DFT results

Q: What does LDA on r2SCAN+rVV10 geometries give for a T-phase (P4mm) PbZr0.5Ti0.5O3 (001) layer between two grounded Ni (001) contacts (17 cation layers thick, (Zr,Ti)O2-terminated, ordered alloy, fcc Ni electrodes strained to the film, abrupt single-domain model) (remark: not checked against measurements; carriers spilled into the film in r2SCAN+rVV10, so barriers and fields reflect a pinned band edge, not the interface)?
A: The electric field across the film thickness (negative when opposing the polarisation) is -4.2 MV/cm.

Q: What does HSE06 give for substitutional P on the Si site next to a Si-on-Hf antisite defect in hafnon (HfSiO4) (minimum-energy configuration at every charge state) (remark: the supercell may bias an open shell's anisotropy; its two charges lie on unlike sites or axes; not checked against measurements)?
A: The defect level E(0/-1) − Ev, hydrostatic strain with ΔV/V₀ = -1.5% is 5.317 eV, the defect level E(0/-1) − Ev, hydrostatic strain with ΔV/V₀ = +1.5% is 4.939 eV, the Fermi level above EV at which the stable charge state changes between 0 and -1, with +2% biaxial strain in the (001) plane is 4.796 eV, the (0/-1) charge transition level above the VBM at -1% strain under uniaxial stress along [100], most favorable defect orientation is 5.270 eV and the (0/-1) charge transition level above the VBM at +1% strain under uniaxial stress along [100], most favorable defect orientation is 5.067 eV.